Computed values

| Crystal | System | Method | Remark | Hf 4f7/2 core-level binding energy (CLBE, from the surface's pre-adsorption vacuum level, aligned to one measured peak) [eV] |
|---|---|---|---|---|
| HfO2(001) (monoclinic, hydroxylated, bridging OH at 7.6 nm⁻²) | Hf atom (bonded to 3 N and 2 C, and to 2 O of the surface) of intact adsorbed HfCp(NMe2)3, surface concentration Γ = 0.95 nm⁻² | PBEsol ΔSCF on r2SCAN+rVV10 geometries | its lab check passed, but had no case like this; partly dissociated, with a bond stretched by over 18%; its calibration, in a metal, may not carry over; at best metastable, as a reacted form is lower; less sure for a transition metal in a compound | 20.36 |